Pt5InAl4 (P4/mmm) | r2SCAN-L | average volume per atom: 15.3 Å^3/atom